[r2SCAN + spin-orbit coupling] BaSbSe2F (P-1), electrons: peak thermoelectric power factor per relaxation time at 300 K for a thermopower magnitude of 100 μV/K or more = 5.9 ×10¹⁰ W/(m K² s), peak thermoelectric power factor per relaxation time at 600 K for a thermopower magnitude of 100 μV/K or more = 24 ×10¹⁰ W/(m K² s)